Computed values

Formula; Case; Functional; Remark; Anisotropic component (A∥ − A_iso)/2 of the ⁹¹Zr hyperfine tensor [MHz]
m-ZrO2; Y-H pair (Y_Zr–H_i), charge -1, spin 1/2, about C1 symmetry, nucleus: Zr with 7 O at 2.14 to 2.26 Å and 1 H at 2.35 Å, with the most spin; PBEsol on HSE06 geometries; "hardly checked against measurements for such a metal; this charge is never the stable one; the orbital term is left out, and may be large; the isotropic part lacks core polarization"; -8.95